Calculated properties

[rev-vdW-DF2] adsorbed NH3 on Mo(321) with preadsorbed C6H6 at 1.2 per nm², 1.67 nm² cell: shortest bond from adsorbate N to surface Mo = 2.29 Å, longest N-H bond length within the adsorbate = 1.03 Å